Simulation summary

Task: estimate the DFT-HSE06 result for the Ga–Ta complex (GaZr–TaZr) in monoclinic ZrO$_2$ (lowest formation energy configuration for each q) (remark: the supercell may bias an open shell's anisotropy; not checked against measurements).
Answer: formation energy change ΔE$_{form}$ at the VBM for defect charge -1 and a -1.5% hydrostatic change in cell volume -76 meV, formation energy change ΔE$_{form}$ at the VBM for defect charge -1 and a +1.5% hydrostatic change in cell volume 95 meV, ΔE$_{form}$ (-2% biaxial strain, (001) plane, q = -1, E$_F$ at VBM) -313 meV, ΔE$_{form}$ (+2% biaxial strain, (001) plane, q = -1, E$_F$ at VBM) 273 meV, ΔE$_f$ (q = -1, E$_F$ = E$_{VBM}$) at -1% strain under uniaxial stress along [100] 8 meV and ΔE$_f$ (q = -1, E$_F$ = E$_{VBM}$) at +1% strain under uniaxial stress along [100] -2 meV

Task: estimate the DFT-HSE06 result for Au on Si's site next to In on Si's site in diamond cubic Si [Fd-3m] (in its lowest form at each charge) (remark: the spin is unsure).
Answer: ΔE$_f$ (q = 0) at a hydrostatic volume change ΔV/V$_0$ = -1.5% 136 meV, ΔE$_f$ (q = 0) at a hydrostatic volume change ΔV/V$_0$ = +1.5% -134 meV, formation energy shift for q = 0 under -2% in-plane biaxial strain on (001), energetically preferred orientation 181 meV, formation energy shift for q = 0 under +2% in-plane biaxial strain on (001), energetically preferred orientation -264 meV, formation enthalpy change of the defect in charge state 0 with uniaxial loading along [110] to -1% strain, preferred orientation 6 meV and formation enthalpy change of the defect in charge state 0 with uniaxial loading along [110] to +1% strain, preferred orientation -93 meV

Task: estimate the DFT-HSE06 result for the Ga–S complex (GaAs–SAs) in ZB GaAs (lowest formation energy configuration for each q) (remark: the spin is unsure).
Answer: formation energy change ΔE$_{form}$ at the VBM for defect charge +1 and a -1.5% hydrostatic change in cell volume 20 meV, formation energy change ΔE$_{form}$ at the VBM for defect charge +1 and a +1.5% hydrostatic change in cell volume -23 meV, E$_f$(ε) − E$_f$(0) for charge state q = +1 with E$_F$ at the VBM, biaxial strain ε = -2% in the (001) plane, most favorable orientation 30 meV, E$_f$(ε) − E$_f$(0) for charge state q = +1 with E$_F$ at the VBM, biaxial strain ε = +2% in the (001) plane, most favorable orientation 57 meV, strain-induced shift in formation energy for the lowest-energy defect orientation, uniaxial stress along [110], -1% strain, q = +1, E$_F$ = E$_{VBM}$ 43 meV and strain-induced shift in formation energy for the lowest-energy defect orientation, uniaxial stress along [110], +1% strain, q = +1, E$_F$ = E$_{VBM}$ -6 meV

Q: What does DFT-HSE06 give for Sr on La's site in rhombohedral LaAlO3 [R-3c] (in its lowest form at each charge) (remark: rough, as the host's stress is far from linear; the supercell may bias an open shell's anisotropy; not checked against measurements)?
A: The ΔE$_f$ (q = 0) at a hydrostatic volume change ΔV/V$_0$ = -1.5% is 10 meV, the ΔE$_f$ (q = 0) at a hydrostatic volume change ΔV/V$_0$ = +1.5% is -14 meV, the formation energy at +2% (001) biaxial strain relative to the unstrained crystal, q = 0 is -80 meV, the formation enthalpy change of the defect in charge state 0 with uniaxial loading along [100] to -1% strain, preferred orientation is 5 meV and the formation enthalpy change of the defect in charge state 0 with uniaxial loading along [100] to +1% strain, preferred orientation is -18 meV.

Task: estimate the DFT-HSE06 result for the Sc–Ta complex (ScHf–TaHf) in ordered Hf$_{0.5}$Zr$_{0.5}$O$_2$ [Pc, #7] (ordered alloy, lowest-energy configuration for each charge state) (remark: not checked against measurements).
Answer: ΔE$_f$ (q = 0) at a hydrostatic volume change ΔV/V$_0$ = -1.5% -68 meV, ΔE$_f$ (q = 0) at a hydrostatic volume change ΔV/V$_0$ = +1.5% 58 meV, formation energy at -2% (001) biaxial strain relative to the unstrained crystal, q = 0 -152 meV, formation energy at +2% (001) biaxial strain relative to the unstrained crystal, q = 0 68 meV, formation energy change ΔE$_{form}$ of the defect in charge state 0 (uniaxial stress ∥ [100], -1% strain) -15 meV and formation energy change ΔE$_{form}$ of the defect in charge state 0 (uniaxial stress ∥ [100], +1% strain) 7 meV

Q: What does DFT-HSE06 give for the N–Sn complex (NGe–SnGe) in diamond-cubic Ge (lowest formation energy configuration for each q)?
A: The formation energy change ΔE$_{form}$ at the VBM for defect charge +1 and a -1.5% hydrostatic change in cell volume is -106 meV, the formation energy change ΔE$_{form}$ at the VBM for defect charge +1 and a +1.5% hydrostatic change in cell volume is 101 meV, the E$_f$(ε) − E$_f$(0) for charge state q = +1 with E$_F$ at the VBM, biaxial strain ε = -2% in the (001) plane, most favorable orientation is -102 meV, the E$_f$(ε) − E$_f$(0) for charge state q = +1 with E$_F$ at the VBM, biaxial strain ε = +2% in the (001) plane, most favorable orientation is 335 meV, the strain-induced shift in formation energy for the lowest-energy defect orientation, uniaxial stress along [110], -1% strain, q = +1, E$_F$ = E$_{VBM}$ is 18 meV and the strain-induced shift in formation energy for the lowest-energy defect orientation, uniaxial stress along [110], +1% strain, q = +1, E$_F$ = E$_{VBM}$ is 82 meV.

Q: What does DFT-HSE06 give for the F–Zr complex (FO–ZrSi) in alpha-quartz SiO$_2$ [P3$_2$21, #154] (lowest formation energy configuration for each q) (remark: not checked against measurements)?
A: The formation energy change ΔE$_{form}$ at the VBM for defect charge -1 and a -1.5% hydrostatic change in cell volume is 100 meV, the formation energy change ΔE$_{form}$ at the VBM for defect charge -1 and a +1.5% hydrostatic change in cell volume is -98 meV, the ΔE$_{form}$ (-2% biaxial strain, (001) plane, q = -1, E$_F$ at VBM) is 271 meV, the ΔE$_{form}$ (+2% biaxial strain, (001) plane, q = -1, E$_F$ at VBM) is -256 meV, the strain-induced shift in formation energy for the lowest-energy defect orientation, uniaxial stress along [100], -1% strain, q = -1, E$_F$ = E$_{VBM}$ is 10 meV and the strain-induced shift in formation energy for the lowest-energy defect orientation, uniaxial stress along [100], +1% strain, q = -1, E$_F$ = E$_{VBM}$ is -124 meV.

Q: What does DFT-HSE06 give for Be on C's site next to S on C's site in C [Fd-3m] (in its lowest form at each charge)?
A: The ΔE$_f$ (q = 0) at a hydrostatic volume change ΔV/V$_0$ = -1.5% is 448 meV, the ΔE$_f$ (q = 0) at a hydrostatic volume change ΔV/V$_0$ = +1.5% is -441 meV, the formation energy shift for q = 0 under -2% in-plane biaxial strain on (001), energetically preferred orientation is 1048 meV, the formation energy shift for q = 0 under +2% in-plane biaxial strain on (001), energetically preferred orientation is -1036 meV, the formation enthalpy change of the defect in charge state 0 with uniaxial loading along [110] to -1% strain, preferred orientation is 229 meV and the formation enthalpy change of the defect in charge state 0 with uniaxial loading along [110] to +1% strain, preferred orientation is -287 meV.

Q: What does DFT-HSE06 give for the Ag–Li complex (AgZn–LiZn) in wurtzite ZnO [P6$_3$mc, #186] (lowest formation energy configuration for each q) (remark: the pair may not be bound; not checked against measurements)?
A: The formation energy change ΔE$_{form}$ at the VBM for defect charge -2 and a -1.5% hydrostatic change in cell volume is 50 meV, the formation energy change ΔE$_{form}$ at the VBM for defect charge -2 and a +1.5% hydrostatic change in cell volume is -62 meV, the ΔE$_{form}$ (-2% biaxial strain, (001) plane, q = -2, E$_F$ at VBM) is 9 meV, the ΔE$_{form}$ (+2% biaxial strain, (001) plane, q = -2, E$_F$ at VBM) is -105 meV, the strain-induced shift in formation energy for the lowest-energy defect orientation, uniaxial stress along [100], -1% strain, q = -2, E$_F$ = E$_{VBM}$ is -31 meV and the strain-induced shift in formation energy for the lowest-energy defect orientation, uniaxial stress along [100], +1% strain, q = -2, E$_F$ = E$_{VBM}$ is -44 meV.

Q: What does DFT-HSE06 give for the Fe–Si complex (FeGa–SiGa) in wurtzite GaN [P6$_3$mc, #186] (lowest formation energy configuration for each q) (remark: not checked against measurements)?
A: The formation energy change ΔE$_{form}$ at the VBM for defect charge +1 and a -1.5% hydrostatic change in cell volume is -80 meV, the formation energy change ΔE$_{form}$ at the VBM for defect charge +1 and a +1.5% hydrostatic change in cell volume is 78 meV, the ΔE$_{form}$ (-2% biaxial strain, (001) plane, q = +1, E$_F$ at VBM) is -86 meV, the ΔE$_{form}$ (+2% biaxial strain, (001) plane, q = +1, E$_F$ at VBM) is 205 meV, the strain-induced shift in formation energy for the lowest-energy defect orientation, uniaxial stress along [100], -1% strain, q = +1, E$_F$ = E$_{VBM}$ is 19 meV and the strain-induced shift in formation energy for the lowest-energy defect orientation, uniaxial stress along [100], +1% strain, q = +1, E$_F$ = E$_{VBM}$ is 41 meV.

Task: estimate the DFT-HSE06 result for the N–Ta complex (NO–TaSn) in cassiterite (SnO$_2$) (lowest formation energy configuration for each q) (remark: not checked against measurements).
Answer: ΔE$_f$ (q = 0) at a hydrostatic volume change ΔV/V$_0$ = -1.5% -1 meV, ΔE$_f$ (q = 0) at a hydrostatic volume change ΔV/V$_0$ = +1.5% 3 meV, formation energy at -2% (001) biaxial strain relative to the unstrained crystal, q = 0 23 meV, formation energy at +2% (001) biaxial strain relative to the unstrained crystal, q = 0 -10 meV, formation energy change ΔE$_{form}$ of the defect in charge state 0 (uniaxial stress ∥ [100], -1% strain) 2 meV and formation energy change ΔE$_{form}$ of the defect in charge state 0 (uniaxial stress ∥ [100], +1% strain) -1 meV

Q: What does DFT-HSE06 give for a vanadium dopant on a Si site in 3C-SiC [F$\bar{4}$3m, #216] (lowest formation energy configuration for each q) (remark: not checked against measurements)?
A: The formation energy change ΔE$_{form}$ at the VBM for defect charge -1 and a -1.5% hydrostatic change in cell volume is 138 meV, the formation energy change ΔE$_{form}$ at the VBM for defect charge -1 and a +1.5% hydrostatic change in cell volume is -136 meV, the E$_f$(ε) − E$_f$(0) for charge state q = -1 with E$_F$ at the VBM, biaxial strain ε = +2% in the (001) plane, most favorable orientation is -411 meV, the strain-induced shift in formation energy for the lowest-energy defect orientation, uniaxial stress along [110], -1% strain, q = -1, E$_F$ = E$_{VBM}$ is -9 meV and the strain-induced shift in formation energy for the lowest-energy defect orientation, uniaxial stress along [110], +1% strain, q = -1, E$_F$ = E$_{VBM}$ is -108 meV.

Q: What does DFT-HSE06 give for a Cr dopant on a Ga site (CrGa) in 3C-GaP (lowest formation energy configuration for each q) (remark: not checked against measurements)?
A: The ΔE$_f$ (q = 0) at a hydrostatic volume change ΔV/V$_0$ = -1.5% is 4 meV, the ΔE$_f$ (q = 0) at a hydrostatic volume change ΔV/V$_0$ = +1.5% is -6 meV, the formation energy shift for q = 0 under -2% in-plane biaxial strain on (001), energetically preferred orientation is -108 meV, the formation energy shift for q = 0 under +2% in-plane biaxial strain on (001), energetically preferred orientation is -90 meV, the formation enthalpy change of the defect in charge state 0 with uniaxial loading along [110] to -1% strain, preferred orientation is -17 meV and the formation enthalpy change of the defect in charge state 0 with uniaxial loading along [110] to +1% strain, preferred orientation is -56 meV.

Q: What does DFT-HSE06 give for the B–vacancy complex (BBe–VBe) in wurtzite BeO [P6$_3$mc, #186] (lowest formation energy configuration for each q) (remark: not checked against measurements)?
A: The formation energy change ΔE$_{form}$ at the VBM for defect charge -1 and a -1.5% hydrostatic change in cell volume is 16 meV, the formation energy change ΔE$_{form}$ at the VBM for defect charge -1 and a +1.5% hydrostatic change in cell volume is -23 meV, the ΔE$_{form}$ (-2% biaxial strain, (001) plane, q = -1, E$_F$ at VBM) is -15 meV, the ΔE$_{form}$ (+2% biaxial strain, (001) plane, q = -1, E$_F$ at VBM) is -166 meV, the strain-induced shift in formation energy for the lowest-energy defect orientation, uniaxial stress along [100], -1% strain, q = -1, E$_F$ = E$_{VBM}$ is 5 meV and the strain-induced shift in formation energy for the lowest-energy defect orientation, uniaxial stress along [100], +1% strain, q = -1, E$_F$ = E$_{VBM}$ is -32 meV.

Q: What does DFT-HSE06 give for S on N's site next to a vacancy of N in wurtzite AlN [P63mc] (in its lowest form at each charge) (remark: not checked against measurements)?
A: The ΔE$_f$ (q = 0) at a hydrostatic volume change ΔV/V$_0$ = -1.5% is 260 meV, the ΔE$_f$ (q = 0) at a hydrostatic volume change ΔV/V$_0$ = +1.5% is -262 meV, the formation energy at -2% (001) biaxial strain relative to the unstrained crystal, q = 0 is 371 meV, the formation energy at +2% (001) biaxial strain relative to the unstrained crystal, q = 0 is -516 meV, the formation enthalpy change of the defect in charge state 0 with uniaxial loading along [100] to -1% strain, preferred orientation is 28 meV and the formation enthalpy change of the defect in charge state 0 with uniaxial loading along [100] to +1% strain, preferred orientation is -140 meV.

Q: What does DFT-HSE06 give for the P–H complex (P$_\text{Si}$–H$_\text{i}$) in ZrSiO$_4$ [I4$_1$/amd, #141] (lowest formation energy configuration for each q) (remark: the pair may not be bound; not checked against measurements)?
A: The formation energy change ΔE$_{form}$ at the VBM for defect charge +2 and a -1.5% hydrostatic change in cell volume is 28 meV, the formation energy change ΔE$_{form}$ at the VBM for defect charge +2 and a +1.5% hydrostatic change in cell volume is -29 meV, the ΔE$_{form}$ (-2% biaxial strain, (001) plane, q = +2, E$_F$ at VBM) is 107 meV, the ΔE$_{form}$ (+2% biaxial strain, (001) plane, q = +2, E$_F$ at VBM) is -106 meV, the strain-induced shift in formation energy for the lowest-energy defect orientation, uniaxial stress along [100], -1% strain, q = +2, E$_F$ = E$_{VBM}$ is -5 meV and the strain-induced shift in formation energy for the lowest-energy defect orientation, uniaxial stress along [100], +1% strain, q = +2, E$_F$ = E$_{VBM}$ is -59 meV.

Q: What does DFT-HSE06 give for an Au dopant on a Ga site (AuGa) in CuAu-type In$_{0.5}$Ga$_{0.5}$As (ordered alloy, lowest-energy configuration for each charge state) (remark: the spin is unsure; not checked against measurements)?
A: The ΔE$_f$ (q = 0) at a hydrostatic volume change ΔV/V$_0$ = -1.5% is 14 meV, the ΔE$_f$ (q = 0) at a hydrostatic volume change ΔV/V$_0$ = +1.5% is -14 meV, the formation energy at -2% (001) biaxial strain relative to the unstrained crystal, q = 0 is 271 meV, the formation energy at +2% (001) biaxial strain relative to the unstrained crystal, q = 0 is -243 meV, the ΔE$_{form}$(-1% strain, uniaxial stress ∥ [100], tetragonal cell, q = 0) is 64 meV and the ΔE$_{form}$(+1% strain, uniaxial stress ∥ [100], tetragonal cell, q = 0) is -61 meV.

Task: estimate the DFT-HSE06 result for the C–N complex (CO–NO) in o-HfO$_2$ [Pca2$_1$, #29] (lowest formation energy configuration for each q) (remark: not checked against measurements).
Answer: formation energy change ΔE$_{form}$ at the VBM for defect charge +3 and a -1.5% hydrostatic change in cell volume 147 meV, formation energy change ΔE$_{form}$ at the VBM for defect charge +3 and a +1.5% hydrostatic change in cell volume -169 meV, ΔE$_{form}$ (-2% biaxial strain, (001) plane, q = +3, E$_F$ at VBM) 201 meV, ΔE$_{form}$ (+2% biaxial strain, (001) plane, q = +3, E$_F$ at VBM) -224 meV, ΔE$_f$ (q = +3, E$_F$ = E$_{VBM}$) at -1% strain under uniaxial stress along [100] 84 meV and ΔE$_f$ (q = +3, E$_F$ = E$_{VBM}$) at +1% strain under uniaxial stress along [100] -90 meV

Q: What does DFT-HSE06 give for Cl on O's site next to Zn on Ga's site in beta-Ga2O3 [C2/m] (in its lowest form at each charge) (remark: not checked against measurements)?
A: The ΔE$_f$ (q = 0) at a hydrostatic volume change ΔV/V$_0$ = -1.5% is 188 meV, the ΔE$_f$ (q = 0) at a hydrostatic volume change ΔV/V$_0$ = +1.5% is -184 meV, the formation energy at -2% (001) biaxial strain relative to the unstrained crystal, q = 0 is 314 meV, the formation energy at +2% (001) biaxial strain relative to the unstrained crystal, q = 0 is -292 meV, the formation energy change ΔE$_{form}$ of the defect in charge state 0 (uniaxial stress ∥ [100], -1% strain) is 18 meV and the formation energy change ΔE$_{form}$ of the defect in charge state 0 (uniaxial stress ∥ [100], +1% strain) is -16 meV.

Task: estimate the RPBE result for substitutional Ag (AgCo) in Co [Fm$\bar{3}$m, #225] (remark: this method missed its lab check).
Answer: hydrostatic strain-induced shift in formation energy at ΔV/V = -1.5% 129 meV, hydrostatic strain-induced shift in formation energy at ΔV/V = +1.5% -124 meV, change in defect formation energy at -2% biaxial strain in the (111) plane 259 meV, change in defect formation energy at +2% biaxial strain in the (111) plane -234 meV, ΔE$_f$ at -1% strain under uniaxial stress along [100] 23 meV and ΔE$_f$ at +1% strain under uniaxial stress along [100] -23 meV

Q: What does DFT-HSE06 give for the Sn–vacancy complex (SnGe–VSi) in zinc-blende Si$_{0.5}$Ge$_{0.5}$ (ordered alloy, lowest-energy configuration for each charge state) (remark: the spin is unsure; not checked against measurements)?
A: The ΔE$_f$ (q = 0) at a hydrostatic volume change ΔV/V$_0$ = -1.5% is -90 meV, the ΔE$_f$ (q = 0) at a hydrostatic volume change ΔV/V$_0$ = +1.5% is 69 meV, the formation energy shift for q = 0 under -2% in-plane biaxial strain on (001), energetically preferred orientation is -227 meV, the formation energy shift for q = 0 under +2% in-plane biaxial strain on (001), energetically preferred orientation is 37 meV, the formation enthalpy change of the defect in charge state 0 with uniaxial loading along [110] to -1% strain, preferred orientation is -104 meV and the formation enthalpy change of the defect in charge state 0 with uniaxial loading along [110] to +1% strain, preferred orientation is -28 meV.

Q: What does DFT-HSE06 give for the Hf–N complex (HfAl–NO) in θ-Al$_2$O$_3$ (lowest formation energy configuration for each q) (remark: the supercell may bias an open shell's anisotropy; not checked against measurements)?
A: The formation energy change ΔE$_{form}$ at the VBM for defect charge -1 and a -1.5% hydrostatic change in cell volume is 280 meV, the formation energy change ΔE$_{form}$ at the VBM for defect charge -1 and a +1.5% hydrostatic change in cell volume is -273 meV, the ΔE$_{form}$ (-2% biaxial strain, (001) plane, q = -1, E$_F$ at VBM) is 685 meV, the ΔE$_{form}$ (+2% biaxial strain, (001) plane, q = -1, E$_F$ at VBM) is -663 meV, the ΔE$_f$ (q = -1, E$_F$ = E$_{VBM}$) at -1% strain under uniaxial stress along [100] is 105 meV and the ΔE$_f$ (q = -1, E$_F$ = E$_{VBM}$) at +1% strain under uniaxial stress along [100] is -103 meV.

Task: estimate the DFT-HSE06 result for Mg on Sc's site next to Mg on Sc's site in cubic Sc2O3 [Ia-3] (in its lowest form at each charge) (remark: not checked against measurements).
Answer: ΔE$_f$ (q = 0) at a hydrostatic volume change ΔV/V$_0$ = -1.5% -39 meV, ΔE$_f$ (q = 0) at a hydrostatic volume change ΔV/V$_0$ = +1.5% 27 meV, formation energy shift for q = 0 under -2% in-plane biaxial strain on (001), energetically preferred orientation -298 meV, formation energy shift for q = 0 under +2% in-plane biaxial strain on (001), energetically preferred orientation -106 meV, formation enthalpy change of the defect in charge state 0 with uniaxial loading along [110] to -1% strain, preferred orientation -102 meV and formation enthalpy change of the defect in charge state 0 with uniaxial loading along [110] to +1% strain, preferred orientation -24 meV

Task: estimate the DFT-HSE06 result for the Al–H complex (Al$_\text{Zn}$–H$_\text{i}$) in ZnTe [F$\bar{4}$3m, #216] (lowest formation energy configuration for each q) (remark: the pair may not be bound; not checked against measurements).
Answer: formation energy change ΔE$_{form}$ at the VBM for defect charge +2 and a -1.5% hydrostatic change in cell volume 125 meV, formation energy change ΔE$_{form}$ at the VBM for defect charge +2 and a +1.5% hydrostatic change in cell volume -123 meV, E$_f$(ε) − E$_f$(0) for charge state q = +2 with E$_F$ at the VBM, biaxial strain ε = +2% in the (001) plane, most favorable orientation 17 meV, strain-induced shift in formation energy for the lowest-energy defect orientation, uniaxial stress along [110], -1% strain, q = +2, E$_F$ = E$_{VBM}$ 127 meV and strain-induced shift in formation energy for the lowest-energy defect orientation, uniaxial stress along [110], +1% strain, q = +2, E$_F$ = E$_{VBM}$ -5 meV

Task: estimate the DFT-HSE06 result for the F–Hf complex (FO–HfY) in cubic Y$_2$O$_3$ [Ia$\bar{3}$, #206] (lowest formation energy configuration for each q) (remark: the supercell may bias an open shell's anisotropy; not checked against measurements).
Answer: formation energy change ΔE$_{form}$ at the VBM for defect charge -1 and a -1.5% hydrostatic change in cell volume 44 meV, formation energy change ΔE$_{form}$ at the VBM for defect charge -1 and a +1.5% hydrostatic change in cell volume -49 meV, E$_f$(ε) − E$_f$(0) for charge state q = -1 with E$_F$ at the VBM, biaxial strain ε = -2% in the (001) plane, most favorable orientation 15 meV, E$_f$(ε) − E$_f$(0) for charge state q = -1 with E$_F$ at the VBM, biaxial strain ε = +2% in the (001) plane, most favorable orientation -156 meV, strain-induced shift in formation energy for the lowest-energy defect orientation, uniaxial stress along [110], -1% strain, q = -1, E$_F$ = E$_{VBM}$ -35 meV and strain-induced shift in formation energy for the lowest-energy defect orientation, uniaxial stress along [110], +1% strain, q = -1, E$_F$ = E$_{VBM}$ -57 meV

Task: estimate the DFT-HSE06 result for the Al–Y complex (AlGe–YGe) in alpha-quartz GeO$_2$ (lowest formation energy configuration for each q) (remark: the pair may not be bound; not checked against measurements).
Answer: formation energy change ΔE$_{form}$ at the VBM for defect charge -2 and a -1.5% hydrostatic change in cell volume 81 meV, formation energy change ΔE$_{form}$ at the VBM for defect charge -2 and a +1.5% hydrostatic change in cell volume -91 meV, ΔE$_{form}$ (-2% biaxial strain, (001) plane, q = -2, E$_F$ at VBM) 124 meV, ΔE$_{form}$ (+2% biaxial strain, (001) plane, q = -2, E$_F$ at VBM) -237 meV, strain-induced shift in formation energy for the lowest-energy defect orientation, uniaxial stress along [100], -1% strain, q = -2, E$_F$ = E$_{VBM}$ 5 meV and strain-induced shift in formation energy for the lowest-energy defect orientation, uniaxial stress along [100], +1% strain, q = -2, E$_F$ = E$_{VBM}$ -65 meV

Q: What does DFT-HSE06 give for the Ga–vacancy complex (GaSb–VSb) in GaSb-I (lowest formation energy configuration for each q) (remark: not checked against measurements)?
A: The ΔE$_f$ (q = 0) at a hydrostatic volume change ΔV/V$_0$ = -1.5% is -118 meV and the ΔE$_f$ (q = 0) at a hydrostatic volume change ΔV/V$_0$ = +1.5% is 95 meV.

Task: estimate the DFT-HSE06 result for the F–vacancy complex (FO–VO) in hexagonal La$_2$O$_3$ (lowest formation energy configuration for each q) (remark: the spin is unsure; the supercell may bias an open shell's anisotropy; not checked against measurements).
Answer: formation energy change ΔE$_{form}$ at the VBM for defect charge -3 and a -1.5% hydrostatic change in cell volume 144 meV, formation energy change ΔE$_{form}$ at the VBM for defect charge -3 and a +1.5% hydrostatic change in cell volume -168 meV, ΔE$_{form}$ (-2% biaxial strain, (001) plane, q = -3, E$_F$ at VBM) 352 meV, ΔE$_{form}$ (+2% biaxial strain, (001) plane, q = -3, E$_F$ at VBM) -754 meV, strain-induced shift in formation energy for the lowest-energy defect orientation, uniaxial stress along [100], -1% strain, q = -3, E$_F$ = E$_{VBM}$ -70 meV and strain-induced shift in formation energy for the lowest-energy defect orientation, uniaxial stress along [100], +1% strain, q = -3, E$_F$ = E$_{VBM}$ -101 meV

Task: estimate the DFT-HSE06 result for the C–P complex (CP–PIn) in ZB InP (lowest formation energy configuration for each q).
Answer: formation energy change ΔE$_{form}$ at the VBM for defect charge +1 and a -1.5% hydrostatic change in cell volume -280 meV, formation energy change ΔE$_{form}$ at the VBM for defect charge +1 and a +1.5% hydrostatic change in cell volume 266 meV, E$_f$(ε) − E$_f$(0) for charge state q = +1 with E$_F$ at the VBM, biaxial strain ε = -2% in the (001) plane, most favorable orientation -277 meV, E$_f$(ε) − E$_f$(0) for charge state q = +1 with E$_F$ at the VBM, biaxial strain ε = +2% in the (001) plane, most favorable orientation 452 meV, strain-induced shift in formation energy for the lowest-energy defect orientation, uniaxial stress along [110], -1% strain, q = +1, E$_F$ = E$_{VBM}$ -44 meV and strain-induced shift in formation energy for the lowest-energy defect orientation, uniaxial stress along [110], +1% strain, q = +1, E$_F$ = E$_{VBM}$ 105 meV

Task: estimate the DFT-PBEsol result for substitutional Ga (GaTa) in Ta [Im$\bar{3}$m, #229] (remark: this method missed its lab check).
Answer: hydrostatic strain-induced shift in formation energy at ΔV/V = -1.5% -51 meV, hydrostatic strain-induced shift in formation energy at ΔV/V = +1.5% 45 meV, change in defect formation energy at -2% biaxial strain in the (110) plane -100 meV, change in defect formation energy at +2% biaxial strain in the (110) plane 29 meV, ΔE$_f$ at -1% strain under uniaxial stress along [100] -14 meV and ΔE$_f$ at +1% strain under uniaxial stress along [100] 3 meV

Q: What does DFT-HSE06 give for the La–vacancy complex (LaHf–VO) in hafnon (HfSiO$_4$) (lowest formation energy configuration for each q) (remark: not checked against measurements)?
A: The formation energy change ΔE$_{form}$ at the VBM for defect charge -1 and a -1.5% hydrostatic change in cell volume is 265 meV, the formation energy change ΔE$_{form}$ at the VBM for defect charge -1 and a +1.5% hydrostatic change in cell volume is -270 meV, the ΔE$_{form}$ (-2% biaxial strain, (001) plane, q = -1, E$_F$ at VBM) is 447 meV, the ΔE$_{form}$ (+2% biaxial strain, (001) plane, q = -1, E$_F$ at VBM) is -460 meV, the strain-induced shift in formation energy for the lowest-energy defect orientation, uniaxial stress along [100], -1% strain, q = -1, E$_F$ = E$_{VBM}$ is 77 meV and the strain-induced shift in formation energy for the lowest-energy defect orientation, uniaxial stress along [100], +1% strain, q = -1, E$_F$ = E$_{VBM}$ is -136 meV.

Q: What does DFT-HSE06 give for the Mg–Sn complex (MgIn–SnIn) in bixbyite In$_2$O$_3$ [Ia$\bar{3}$, #206] (lowest formation energy configuration for each q) (remark: the supercell may bias an open shell's anisotropy; not checked against measurements)?
A: The formation energy change ΔE$_{form}$ at the VBM for defect charge +1 and a -1.5% hydrostatic change in cell volume is -100 meV, the formation energy change ΔE$_{form}$ at the VBM for defect charge +1 and a +1.5% hydrostatic change in cell volume is 88 meV, the E$_f$(ε) − E$_f$(0) for charge state q = +1 with E$_F$ at the VBM, biaxial strain ε = -2% in the (001) plane, most favorable orientation is -220 meV, the E$_f$(ε) − E$_f$(0) for charge state q = +1 with E$_F$ at the VBM, biaxial strain ε = +2% in the (001) plane, most favorable orientation is 102 meV, the strain-induced shift in formation energy for the lowest-energy defect orientation, uniaxial stress along [110], -1% strain, q = +1, E$_F$ = E$_{VBM}$ is -65 meV and the strain-induced shift in formation energy for the lowest-energy defect orientation, uniaxial stress along [110], +1% strain, q = +1, E$_F$ = E$_{VBM}$ is -4 meV.